Calculated properties

| Formula | Case | Method | Result |
|---|---|---|---|
| gaseous Rh(CO)3(NO) | name: tricarbonyl(nitrosyl)rhodium | ωB97X-D3(BJ) | Rh-C distance (center to ligand) 1.978 Å; Rh-N distance 1.771 Å; smallest C-Rh-C angle 99 degrees; largest C-Rh-C angle 100 degrees; smallest C-Rh-N angle 118 degrees; largest C-Rh-N angle 119 degrees |
| the gas-phase protolysis Rh(CH2CHCH2)(CO)2 + N2H4 → Rh(NH2NH)(CO)2 + CH3CHCH2 | - | ωB97X-D3(BJ) | Rh-C distance (reacting bond in the first reactant) 2.17 Å; Rh-C Mayer bond order (reacting bond in the first reactant) 1.51; Hirshfeld charge on the Rh in the first reactant 0.16 e; H-N distance (reacting bond in the second reactant) 1.02 Å; H-N Mayer bond order (reacting bond in the second reactant) 0.99 |
| gas-phase Rh(CH2CHCH2)3 + AlCl3 ligand-exchange product complex before dissociation into Rh(CH2CHCH2)2Cl and Al(CH2CHCH2)Cl2 | spin-zero state | ωB97X-D3(BJ) | Rh-C distance (bond that the reaction breaks) 4.63 Å; Rh-C Mayer bond order (bond that the reaction breaks) 0.00; Al-Cl distance (bond that the reaction breaks) 2.22 Å; Al-Cl Mayer bond order (bond that the reaction breaks) 0.74; Rh-Cl distance (bond that the reaction forms) 2.51 Å; Rh-Cl Mayer bond order (bond that the reaction forms) 0.43 |
| transition state of the gas-phase protolysis Rh(cod)Cp + CH3OH → Rh(CH3O)(cod) + CpH | singlet path; cod: 1,5-cyclooctadiene | ωB97X-D3(BJ) | Rh-C distance (breaking bond) 2.38 Å; Rh-C Mayer bond order (breaking bond) 0.65; H-O distance (breaking bond) 1.38 Å; H-O Mayer bond order (breaking bond) 0.25; Rh-O distance (forming bond) 2.03 Å; Rh-O Mayer bond order (forming bond) 0.39 |